First-principles data

| crystal | method | remark | thermochemical threshold at 0 K [eV] |
|---|---|---|---|
| the gas-phase ion-pair formation e⁻ + WHCl4 → WHCl3⁺ + Cl⁻ + e⁻ | CCSD(T)//ωB97X-D3(BJ) | not checked against measurements | 7.56 |